Computed values

When Ge<sub>8</sub>Se<sub>5</sub>S<sub>3</sub> (space group Cm, No. 8) is calculated with vdW-DF (remark: doubtful: it includes the strain energy of another functional's geometry), the energy of mixing ΔE<sub>mix</sub> (reference states: GeS and GeSe, both in space group P3m1) is 4.726 meV per atom.
When a neutral vacant hafnium site (Va<sub>Hf</sub>) (next to 3 C and 3 N) in Hf<sub>8</sub>C<sub>5</sub>N<sub>3</sub> (space group R-3m, No. 166) (32-atom cell, μ<sub>i</sub> = μ<sub>i</sub>(pure element)) is calculated with r2SCAN+SOC (remark: doubtful: it includes the strain energy of another functional's geometry), the energy of formation is 5.5 eV.